Q: What does HSE06 hybrid DFT give for MnTa4P (#124) (remark: doubtful: it includes the strain energy of another functional's geometry)?
A: The formation energy is -0.10 eV per atom.

Task: estimate the DFT (PBEsol) result for AgCu2Br4 (P-42m).
Answer: formation energy -0.42 eV per atom

Task: estimate the MACE-MPA-0 (machine-learned potential) result for Ge2SnPbC2 (Pmm2) (2 + 2 superlattice) (remark: doubtful: the cells may differ in a second way, such as a distortion that only some of them made, so their differences needn't come from the stated change).
Answer: formation energy 0.71 eV per atom

Q: What does DFT (PBEsol) give for Zr8TeSe2S (P2/m) (2 + 2 superlattice)?
A: The formation energy is -0.88 eV per atom.